Relaxed structures from a DFT study of SiHCl2 adsorbed on Si-terminated Mo3Si(110) precovered with 8.9 Cl per nm²

They can include metastable forms and reference structures, such as a clean host or a free molecule. Learned potentials proposed many of the starting structures, and made any amorphous part.

A slab (Cl14HMo48Si25), relaxed in rev-vdW-DF2 with the first 32 atoms held:
88
Lattice="11.9807 0 0 -3.9936 11.2955 0 0 0 25" pbc="T T F"
Si 5.99 0 6
Si 9.984 1.412 6
Si 1.997 2.824 6
Si 5.99 4.236 6
Si -1.997 5.648 6
Si 1.997 7.06 6
Si 5.99 8.472 6
Si -1.997 9.884 6
Mo 0.499 0.706 6.865
Mo 3.494 0.706 6.865
Mo -0.499 3.53 6.865
Mo 8.486 3.53 6.865
Mo 4.493 6.354 6.865
Mo 7.488 6.354 6.865
Mo 0.499 9.178 6.865
Mo 3.494 9.178 6.865
Mo 7.987 0.706 7.729
Mo 5.99 2.118 7.729
Mo 3.994 3.53 7.729
Mo 1.997 4.942 7.729
Mo 0 6.354 7.729
Mo -1.997 7.766 7.729
Mo 7.987 9.178 7.729
Mo 5.99 10.589 7.729
Mo 1.498 2.118 8.594
Mo 10.483 2.118 8.594
Mo 6.489 4.942 8.594
Mo 9.485 4.942 8.594
Mo 2.496 7.766 8.594
Mo 5.491 7.766 8.594
Mo -1.498 10.589 8.594
Mo 1.498 10.589 8.594
Si 11.967 0.001 9.434
Si 4.015 1.432 9.428
Si 8 2.793 9.392
Si 0.02 4.263 9.413
Si 3.944 5.65 9.438
Si 7.993 7.078 9.409
Si -0.016 8.45 9.447
Si 4.009 9.889 9.404
Mo 6.566 0.789 10.334
Mo 5.448 3.482 10.313
Mo 9.454 0.587 10.376
Mo 2.527 3.583 10.379
Mo -1.461 6.431 10.384
Mo -2.542 9.146 10.397
Mo 6.551 9.259 10.391
Mo 1.405 6.318 10.46
Mo 9.994 3.528 11.041
Mo 2.007 0.756 11.102
Mo 7.954 4.919 11.059
Mo 5.992 6.332 11.087
Mo 4.025 7.793 11.087
Mo 1.986 9.188 11.072
Mo -0.011 10.606 11.067
Mo 0.039 2.147 11.153
Mo 4.467 2.06 12.047
Mo 7.617 2.349 12.006
Mo 3.673 5.048 12.04
Mo 8.423 7.579 12.019
Mo 0.308 4.739 12.137
Mo -0.559 7.971 12.154
Mo 4.303 10.291 12.152
Mo 7.634 10.793 12.18
Si 10.026 1.482 12.637
Si 1.967 11.24 12.599
Si 2.163 7.125 12.739
Si 5.99 4.212 12.849
Si 9.812 5.4 12.752
Si 5.984 8.335 12.757
Si 2.116 2.796 12.897
Si -1.833 10.24 12.866
Cl -2.251 8.114 14.036
Cl 0.974 8.193 14.249
Cl 8.831 2.013 14.338
Cl 3.367 6.123 14.319
Cl 5.468 1.014 14.357
Cl 0.292 5.044 14.437
Cl 4.108 10.171 14.492
Cl 7.436 10.748 14.493
Cl 9.217 5.226 14.748
Cl 6.296 7.75 14.737
Cl -1.328 10.872 14.8
Cl 6.073 4.328 14.951
Si 2.078 2.912 15.402
H 2.302 4.306 15.828
Cl 0.28 2.21 16.14
Cl 3.537 2.012 16.582

A slab (Cl14HMo48Si25), relaxed in rev-vdW-DF2 with the first 32 atoms held:
88
Lattice="11.9807 0 0 -3.9936 11.2955 0 0 0 25" pbc="T T F"
Si 5.99 0 6
Si 9.984 1.412 6
Si 1.997 2.824 6
Si 5.99 4.236 6
Si -1.997 5.648 6
Si 1.997 7.06 6
Si 5.99 8.472 6
Si -1.997 9.884 6
Mo 0.499 0.706 6.865
Mo 3.494 0.706 6.865
Mo -0.499 3.53 6.865
Mo 8.486 3.53 6.865
Mo 4.493 6.354 6.865
Mo 7.488 6.354 6.865
Mo 0.499 9.178 6.865
Mo 3.494 9.178 6.865
Mo 7.987 0.706 7.729
Mo 5.99 2.118 7.729
Mo 3.994 3.53 7.729
Mo 1.997 4.942 7.729
Mo 0 6.354 7.729
Mo -1.997 7.766 7.729
Mo 7.987 9.178 7.729
Mo 5.99 10.589 7.729
Mo 1.498 2.118 8.594
Mo 10.483 2.118 8.594
Mo 6.489 4.942 8.594
Mo 9.485 4.942 8.594
Mo 2.496 7.766 8.594
Mo 5.491 7.766 8.594
Mo -1.498 10.589 8.594
Mo 1.498 10.589 8.594
Si 3.993 1.427 9.423
Si 7.972 2.812 9.41
Si 0.039 4.249 9.408
Si 3.986 5.616 9.415
Si 7.961 7.086 9.428
Si -0.014 8.439 9.41
Si 4.017 9.909 9.446
Si 7.961 11.276 9.413
Mo -1.47 6.417 10.309
Mo -2.55 9.123 10.312
Mo 6.517 0.748 10.406
Mo 9.436 0.66 10.409
Mo 5.436 3.434 10.407
Mo 2.576 3.585 10.425
Mo 1.452 6.26 10.363
Mo 6.49 9.273 10.457
Mo 1.972 9.158 11.03
Mo 1.982 0.666 11.109
Mo 0.019 2.135 11.064
Mo 10.013 3.588 11.069
Mo 7.999 4.944 11.077
Mo 5.969 6.318 11.093
Mo 3.981 7.755 11.066
Mo -0.051 10.547 11.076
Mo 7.675 2.237 12.026
Mo 8.447 7.628 12.008
Mo 4.391 1.825 12.14
Mo 0.349 4.809 12.124
Mo -0.474 7.82 12.084
Mo 4.272 10.557 12.145
Mo 7.613 10.852 12.128
Mo 3.674 5.171 12.166
Si 6.119 4.302 12.746
Si 2.073 7.173 12.665
Si 5.986 8.302 12.747
Si 10.198 1.698 12.78
Si 1.881 2.671 12.774
Si 9.918 5.672 12.825
Si -1.972 9.829 12.816
Si 1.725 10.931 12.83
Cl 7.663 0.82 14.037
H -0.603 7.669 14.051
Cl 4.568 9.033 14.248
Cl 7.37 7.61 14.313
Cl 4.574 1.843 14.439
Cl 7.301 10.777 14.426
Cl 3.711 5.173 14.506
Cl 0.552 5.009 14.635
Si 0.788 7.129 14.556
Cl 10.19 2.386 14.749
Cl 6.72 4.159 14.731
Cl 1.557 2.21 14.777
Cl 1.49 10.083 14.764
Cl 9.586 5.598 14.916
Cl -1.714 10.022 14.891
Cl 0.892 7.538 16.565

A slab (Cl14HMo48Si25), relaxed in rev-vdW-DF2 with the first 32 atoms held:
88
Lattice="11.9807 0 0 -3.9936 11.2955 0 0 0 25" pbc="T T F"
Si 5.99 0 6
Si 9.984 1.412 6
Si 1.997 2.824 6
Si 5.99 4.236 6
Si -1.997 5.648 6
Si 1.997 7.06 6
Si 5.99 8.472 6
Si -1.997 9.884 6
Mo 0.499 0.706 6.865
Mo 3.494 0.706 6.865
Mo -0.499 3.53 6.865
Mo 8.486 3.53 6.865
Mo 4.493 6.354 6.865
Mo 7.488 6.354 6.865
Mo 0.499 9.178 6.865
Mo 3.494 9.178 6.865
Mo 7.987 0.706 7.729
Mo 5.99 2.118 7.729
Mo 3.994 3.53 7.729
Mo 1.997 4.942 7.729
Mo 0 6.354 7.729
Mo -1.997 7.766 7.729
Mo 7.987 9.178 7.729
Mo 5.99 10.589 7.729
Mo 1.498 2.118 8.594
Mo 10.483 2.118 8.594
Mo 6.489 4.942 8.594
Mo 9.485 4.942 8.594
Mo 2.496 7.766 8.594
Mo 5.491 7.766 8.594
Mo -1.498 10.589 8.594
Mo 1.498 10.589 8.594
Si 3.991 1.447 9.425
Si 7.981 2.823 9.437
Si 0.032 4.25 9.416
Si 7.967 7.076 9.405
Si -0.004 8.454 9.41
Si 4.025 9.896 9.411
Si 7.966 11.248 9.418
Si 4 5.633 9.465
Mo 6.527 0.807 10.338
Mo -1.428 6.405 10.309
Mo -2.583 9.08 10.347
Mo 9.448 0.646 10.369
Mo 5.439 3.475 10.394
Mo 2.558 3.607 10.435
Mo 1.479 6.305 10.397
Mo 6.525 9.236 10.434
Mo -0.017 10.598 11.01
Mo 1.976 0.674 11.081
Mo -0.016 2.099 11.07
Mo 10.005 3.551 11.069
Mo 8.029 4.961 11.059
Mo 3.971 7.772 11.147
Mo 2.014 9.25 11.06
Mo 5.983 6.368 11.174
Mo -0.382 7.881 11.99
Mo 4.382 10.479 12.031
Mo 4.306 1.983 12.128
Mo 7.638 2.173 12.14
Mo 0.458 4.765 12.066
Mo 8.313 7.48 12.119
Mo 3.562 5.138 12.18
Mo 7.654 10.781 12.182
Si -1.948 9.895 12.618
Si 6.118 4.317 12.685
Si -1.95 5.623 12.701
Si 1.844 11.264 12.669
Si 10.141 1.6 12.795
Si 1.786 2.547 12.78
Si 2.003 7.444 12.868
Si 5.874 8.488 12.878
Cl 7.641 0.409 14.071
Cl 4.421 3.691 14.107
Cl 1.877 5.427 14.062
Cl 7.455 3.704 14.315
Cl -1.027 8.944 14.318
Cl 4.572 0.516 14.399
Cl 8.282 7.166 14.449
Cl 7.883 10.6 14.536
Cl -1.305 5.16 14.663
Cl 2.238 8.4 14.747
Cl 10.2 1.941 14.86
Cl 1.621 2.317 14.856
Si 5.859 8.401 15.352
Cl 5.036 6.514 15.74
H 7.052 8.51 16.213
Cl 4.665 9.805 16.335

A slab (Cl12Mo48Si24), relaxed in rev-vdW-DF2 with the first 32 atoms held:
84
Lattice="11.9807 0 0 -3.9936 11.2955 0 0 0 25" pbc="T T F"
Si 5.99 0 6
Si 9.984 1.412 6
Si 1.997 2.824 6
Si 5.99 4.236 6
Si -1.997 5.648 6
Si 1.997 7.06 6
Si 5.99 8.472 6
Si -1.997 9.884 6
Mo 0.499 0.706 6.865
Mo 3.494 0.706 6.865
Mo -0.499 3.53 6.865
Mo 8.486 3.53 6.865
Mo 4.493 6.354 6.865
Mo 7.488 6.354 6.865
Mo 0.499 9.178 6.865
Mo 3.494 9.178 6.865
Mo 7.987 0.706 7.729
Mo 5.99 2.118 7.729
Mo 3.994 3.53 7.729
Mo 1.997 4.942 7.729
Mo 0 6.354 7.729
Mo -1.997 7.766 7.729
Mo 7.987 9.178 7.729
Mo 5.99 10.589 7.729
Mo 1.498 2.118 8.594
Mo 10.483 2.118 8.594
Mo 6.489 4.942 8.594
Mo 9.485 4.942 8.594
Mo 2.496 7.766 8.594
Mo 5.491 7.766 8.594
Mo -1.498 10.589 8.594
Mo 1.498 10.589 8.594
Si 3.995 1.437 9.424
Si 7.966 2.818 9.406
Si 0.02 4.227 9.418
Si 4.001 5.633 9.411
Si 7.952 7.082 9.412
Si -0.025 8.455 9.44
Si 7.975 11.262 9.42
Si 4.009 9.892 9.468
Mo 1.437 6.285 10.286
Mo -1.452 6.403 10.328
Mo -2.569 9.091 10.334
Mo 9.432 0.642 10.35
Mo 6.515 0.759 10.401
Mo 5.418 3.443 10.404
Mo 2.585 3.613 10.37
Mo 6.496 9.285 10.459
Mo 1.99 0.709 11.122
Mo -0.013 2.113 11.065
Mo 9.983 3.541 11.083
Mo 8.003 4.943 11.092
Mo 5.965 6.324 11.104
Mo 3.959 7.754 11.103
Mo 1.982 9.16 11.09
Mo -0.004 10.592 11.087
Mo 7.642 2.24 12.01
Mo 0.387 4.853 12.036
Mo 8.378 7.477 12.016
Mo -0.443 7.799 12.096
Mo 4.319 1.878 12.198
Mo 3.671 5.229 12.162
Mo 4.327 10.646 12.188
Mo 7.655 10.851 12.174
Si 1.941 2.802 12.64
Si -1.975 9.899 12.617
Si 1.895 7.034 12.655
Si 6.006 8.328 12.747
Si 10.121 1.559 12.792
Si 6.096 4.278 12.76
Si -1.958 5.619 12.853
Si 1.714 10.92 12.946
Cl 7.384 0.866 14.033
Cl 7.432 7.524 14.332
Cl 4.745 9.197 14.294
Cl 1.018 3.648 14.369
Cl -1.397 8.83 14.373
Cl 4.206 1.923 14.537
Cl 3.668 5.501 14.517
Cl 7.813 10.753 14.517
Cl 10.053 2.099 14.815
Cl 6.646 4.198 14.768
Cl 9.944 5.431 14.946
Cl 1.446 10.041 14.855
